At the r2SCAN+rVV10 level, Dy3Hg4Cd (R-3m, no. 166) shows a shear modulus of 26 GPa and a Young's modulus of 71 GPa.

At the r2SCAN+rVV10 level, IrVSb4C6O6F26 (P1, no. 1) shows a shear modulus of 6 GPa and a Young's modulus of 15 GPa.